First-principles data

C₃HfTa₂(001) surface in I4/mmm, 20.2 Å film by GGA-PBEsol -> calculated energy gap 0.00 eV
MgNbO₆Ta(100) surface in P-42₁m, 7.1 Å film by HSE06@PBE -> calculated energy gap 4.83 eV